Calculated properties

Al₃Cd₂O₆ in I4̄3m was studied in an independent-particle absorption spectrum (r2SCAN, shifted to HSE06's gap), where its optical birefringence at 589 nm equals 0.000, its n at 589 nm equals 1.93 and its computed energy of the absorption threshold above the fundamental gap equals 0.06 eV. Within r2SCAN+rVV10, from the optical spectrum, Hg₃SbF₆ in P3̄m1 is found to have a conduction-electron plasma energy of 5.35 eV. SrCsI₃ in Cmcm was studied in HSE, where its computed band gap equals 4.77 eV. LiAgSb in F-43m was studied in r²SCAN, where its computed band gap equals 0.00 eV. AlSbSe₃ in Cmc2₁ was studied in r2SCAN+rVV10, where its theoretical density equals 4.65 g/cm^3, its energy relative to competing phases equals 32 meV per atom and its cohesive energy (E_coh) equals 3.54 eV/atom. Hg₂Cs in Imma was studied in r²SCAN, where its net magnetic moment μ equals 0.00 Bohr magnetons per atom. In₂AuSr in Cmcm was studied in r²SCAN, where its formation enthalpy equals -0.64 eV/atom. Within r2SCAN+rVV10, PbF₂ in Fm3̄m is found to have a theoretical density of 7.96 g/cm^3, an energy relative to competing phases of 13 meV per atom and a cohesive energy (E_coh) of 4.20 eV/atom. Experimentally, it has a density of 7.76 g/cm³ (fluorite, 298 K, X-ray density). Experimentally, PbF2 (phase not stated) has a cohesive energy of 3.51 eV per atom (heats of formation). MoPo₂Se₂ in P6̄m2 was studied in r2SCAN+rVV10, where its maximum plasma frequency over all directions equals 7.86 eV and its plasma frequency averaged over directions in the layer plane equals 7.86 eV. Within r²SCAN, SeIBr₂ in Imm2 is found to have an atomic volume of 36.2 Å³/atom. La₃Ge in Cmcm was studied in r²SCAN, where its theoretical density equals 6.20 g/cm^3 and its cohesive energy (E_coh) equals 4.46 eV/atom. Within r²SCAN, Li2BiInS4 in C2/c is found to have a theoretical density of 4.73 g/cm^3 and a cohesive energy (E_coh) of 3.40 eV/atom. AuCa₂N in Cmcm was studied in r2SCAN with spin-orbit coupling, where its band gap calculated with r2SCAN including spin-orbit coupling equals 0.00 eV and its topological gap Δ_topo at the r2SCAN level equals 0.00 eV. Within GGA-PBEsol, CuS₂ in Pnnm is found to have a ξ_0 (clean limit) of 1571 nm, a λ_ep⟨(ħω)²⟩ of 218 meV², a London penetration depth λ_L in the clean limit of 46 nm and a logarithmic average phonon frequency ω_log of 18.2 meV. ZrBeGa in P-6m2 was studied in phonons alone in PBEsol, at 300 K, where its electron MFP at 300 K equals 7.1 nm. SnSbTe in P-3m1 was studied in r2SCAN+rVV10, where its formation enthalpy equals 0.03 eV/atom. Within GGA-PBEsol, PaPtP in P63/mmc is found to have a spin polarization P of the electric current (P < 0 for minority spin) of 0.0 %. Within HSE, LiCu₅BeBF₁₆ in P1̄ is found to have a computed band gap of 4.59 eV. Ca2ScTaO6 in R3 was studied in GGA-PBEsol, where its formation enthalpy equals -3.28 eV/atom. Within GGA-PBEsol, CaRu2P2 in I4/mmm is found to have a resistivity of a square wire of width 8 nm at 300 K of 28.2 μΩ cm. Ag₇Tc₂Ti₃ in P4/mmm was studied in GGA-PBEsol, where its atomic volume equals 16.1 Å³/atom. In₅HgPt₆ in Imm2 was studied in r2SCAN+rVV10, from the Fermi surface, where its average plasma frequency ω_p equals 5.13 eV. Pd₂BaP₂ in I4/mmm (wavelength: 633, thickness: 10) was studied in GGA-PBEsol, where its b* component in CIE L*a*b* color space equals 15, its CIELAB chroma C*_ab equals 16, its solar absorptance α_s (flat surface) equals 45 %, its visible light transmittance of a film 10 nm thick equals 58 %, its hyperbolic window width ΔE equals 0.00 eV and its reflectance contrast between polarisations at 633 nm equals 21 points. gamma-PbCsCl₃ was studied in r2SCAN+rVV10, where its pressure coefficient of the mean refractive index equals 24.92 10⁻³ per GPa, its maximum acousto-optic figure of merit M_2 for longitudinal waves equals 62.6 10⁻¹⁵ s³/kg and its Brillouin figure (n⁷p²/ρv)_max equals 650.3 10⁻⁹ m² s/kg. Within r²SCAN, Ca₂PF in Pmmn is found to have a static relative permittivity of 13.1. Li₂NaPH₂ in P2₁/m was studied in r2SCAN+rVV10, where its theoretical density equals 1.48 g/cm^3, its energy relative to competing phases equals 50 meV per atom and its cohesive energy (E_coh) equals 2.54 eV/atom. CsRbC2 in Pnma was studied in r²SCAN, where its theoretical density equals 3.45 g/cm^3, its energy relative to competing phases equals 219 meV per atom and its cohesive energy (E_coh) equals 3.99 eV/atom. SnGa₂BaSe₆ in P1 was studied in r²SCAN, where its atomic volume equals 28.6 Å³/atom. Sn₃BaSb₄ in Pm3̄m was studied in GGA-PBEsol, where its atomic volume equals 31.6 Å³/atom. Within HSE06, intrinsic part, bands filled at 300 K, TlHgSb in P6₃/mmc is found to have a spin Hall conductivity (HSE06) of 268 ħ/e S/cm and an unconventional spin Hall conductivity (HSE06, spin polarisation along the spin flow) of 130 ħ/e S/cm. Within r2SCAN+rVV10, AuKCl₃ in I4/m is found to have a formation enthalpy of -1.21 eV/atom. Ga₂PSe in P3̄m1 was studied in r²SCAN, where its hole effective mass in the heaviest direction equals 1.50 mₑ, its energy separation between the highest and second-highest valence bands at the VBM k-point equals 0.59 eV, its minimum CB to CB+1 separation ΔE_min around the CBM equals 0.68 eV, its closest approach in energy of the top valence band to the next lower band around the VBM equals 0.49 eV and its r²SCAN mean in-plane hole mass equals 1.50 mₑ.